DFT results

Q: What does r2SCAN give for PtSi (space group Pnma) (MnP prototype, b < a < c setting, [100] tensile loading, other stresses relaxed to zero) (remark: this method missed its lab check; in r2SCAN the structure is unstable, or nearly so, even before it's strained; earlier instabilities weren't tested)?
A: The ideal tensile strength (first peak of the true stress) is 9.85 GPa.

Q: What does PBEsol give for an ordered alloy with Al on 1 of 16 Ge sites in Ge (space group Fd-3m) (neutral Ge15Al cell of symmetry F-43m, in tension along [111], other stresses relaxed) (remark: not checked against measurements; earlier instabilities weren't tested)?
A: The ideal tensile strength (first peak of the true stress) is 13.7 GPa, the engineering tensile strain at the peak stress is 17.5 % and the change in the ideal tensile strength from the pure host's is 1.0 %.

Q: What does HSE06 on r2SCAN+rVV10 geometries give for BN (space group P63/mmc) (layered hexagonal polymorph under tensile loading along [10-10], other stresses relaxed) (remark: the same calculation in r2SCAN+rVV10 missed its lab check)?
A: The ideal tensile strength (estimated at r2SCAN+rVV10's peak strain) is 94.9 GPa.

Task: estimate the PBEsol result for HfB2 (space group P6/mmm) (AlB2-type crystal, [2-1-10] tensile test, cell otherwise free to relax) (remark: the same calculation in r2SCAN missed its lab check; in r2SCAN an instability sets in before the peak).
Answer: ideal tensile strength (first peak of the true stress) 65.1 GPa

Q: What does RPBE give for a perfect crystal of hcp Ru (pulled perpendicular to (11-22) at 0 K, transverse strains and shear held at zero, in the smallest cell, which rules out slip) (remark: not checked against measurements)?
A: The ideal tensile strength (the highest normal stress) is 42.5 GPa.